- I-terminated Ge(100)-(2×1), one I per dimer atom, etch step (*Ge)2(*GeI)GeI + HF(g) → (*Ge)2(*GeI)GeF + HI(g) (HF replacing I), 1.28 nm² cell: r2SCAN+rVV10 length of the newly formed Ge-F bond in the product 1.74 angstrom